DFT results

compound & space group & system & method & remark & average spacing between neighboring layers [Å] \\
\hline
InSbTe$_3$ & C2/m, No. 12 & - & PBE+D3(BJ) & - & 9.851 \\
arsenic triselenide (As$_2$Se$_3$) & C2/m, No. 12 & - & PBE+D3(BJ) & - & 6.567 \\
W4S3O5 & Cm & - & PBE+D3(BJ) & - & 5.838 \\
Hf$_2$Zr$_2$S$_5$Se$_3$ & Cm, No. 8 & - & PBE+D3(BJ) & - & 5.899 \\
BiTaS4 & Cm & sheet, 2 layers & PBE+D3(BJ) & doubtful: the cells may differ in a second way, such as a distortion that only some of them made, so their differences needn't come from the stated change & 5.935 \\
ZrSnSe4 & P2/m & - & PBE+D3(BJ) & - & 5.961 \\
Sb$_4$S$_3$Te$_3$ & Cm, No. 8 & - & PBE+D3(BJ) & - & 9.544 \\
TiVP$_2$Te$_6$ & C2, No. 5 & - & rVV10 & - & 6.914 \\
W$_2$S$_3$Se & Cm, No. 8 & - & rev-vdW-DF2 & - & 6.285 \\
In$_4$TeSe$_2$S & Pm, No. 6 & - & PBE+D3(BJ) & - & 8.466 \\
Ga2TeSe & Cm & - & PBE+D3(BJ) & - & 5.001 \\
BiSbTe$_3$ & P2$_1$/m, No. 11 & - & PBE+D3(BJ) & - & 9.995 \\
CuNi$_2$I$_6$ & C2/m, No. 12 & - & PBE+D3(BJ) & not the ground state & 6.375 \\
BiSbSTe$_2$ & C2/m, No. 12 & - & PBE+D3(BJ) & - & 9.680 \\
silver tetrachloroaluminate (AgAlCl$_4$) & C2/m, No. 12 & - & PBE+D3(BJ) & - & 5.629 \\
molybdenum ditelluride (MoTe$_2$) & P2$_1$/m, No. 11 & - & PBE+D3(BJ) & - & 6.627 \\
ZrTiSeS$_5$ & Pm, No. 6 & - & PBE+D3(BJ) & - & 8.918 \\
NbW$_3$S$_5$Se$_3$ & Cm, No. 8 & - & PBE+D3(BJ) & - & 6.076 \\
W$_2$MoS$_4$Se$_2$ & Cm, No. 8 & - & PBE+D3(BJ) & - & 6.152 \\
BiInSb$_2$Te$_6$ & Cm, No. 8 & - & PBE+D3(BJ) & - & 9.959 \\
ZnPS$_3$ & C2/m, No. 12 & - & PBE+D3(BJ) & - & 6.359 \\
In$_6$Se$_5$S & Cm, No. 8 & - & PBE+D3(BJ) & - & 8.244 \\
Sn3GeO4 & P21 & - & rev-vdW-DF2 & - & 5.891 \\
Ge$_2$BiSb$_3$Te$_8$ & Pm, No. 6 & - & rev-vdW-DF2 & - & 13.78 \\
SbNbS$_4$ & P2/m, No. 10 & - & PBE+D3(BJ) & - & 5.556 \\
WMoS$_3$Se & Cm, No. 8 & - & PBE+D3(BJ) & - & 6.150 \\
BiSb$_3$Te$_6$ & Cm, No. 8 & - & PBE+D3(BJ) & - & 6.210 \\
Sn2S3Se & Pm & - & PBE+D3(BJ) & - & 5.895 \\
HfSn2Se6 & C2/m & - & PBE+D3(BJ) & - & 6.052 \\
Hf$_3$ZrS$_8$ & P2/m, No. 10 & - & PBE+D3(BJ) & - & 5.748 \\
TaW$_3$S$_8$ & Cm, No. 8 & - & PBE+D3(BJ) & - & 5.930 \\
WMoS$_2$Te$_2$ & Cm, No. 8 & - & r2SCAN+D3(BJ) & - & 6.875 \\